Simulation summary

At the r2SCAN level, the F–C complex (F_i–C_Ge) in Ge-I (at the measured lattice, charge +1, Cs symmetry) shows a shortest F–Ge bond length at the defect (64-site supercell, single k-point) of 1.876 Å, an average distance between the defect C and its 2 neighbouring Ge atoms in a supercell of 64 lattice sites sampled at a single k-point of 2.054 Å and a net μ_spin of 0 μB.